orthorhombic Ga1 Pt1 Sc1 (Pnma) by TASK (remark: not checked against measurements) → Fermi surface area (both spin channels included) 22.0 Å⁻², average carrier speed at the Fermi level 6.55 ×10⁵ m/s, density of states at the Fermi level 0.395 states/(eV atom)